First-principles data

Formula  Space group  Theory  Result
Cs2LaLuO4  C2/m  r²SCAN+rVV10  density 6.96 g/cm³; energy above competing phases 22 meV/atom; cohesive energy 5.59 eV/atom
SrSi$_{3}$N$_{4}$  P31c, trigonal  r2SCAN  net magnetic moment 0.0 μB/atom
NaZnAs  P4/nmm, tetragonal  r²SCANh  net magnetic moment 0.0 μB/atom
KYTe$_{2}$  R$\bar{3}$m, rhombohedral  HSE06  net magnetic moment 0.0 μB/atom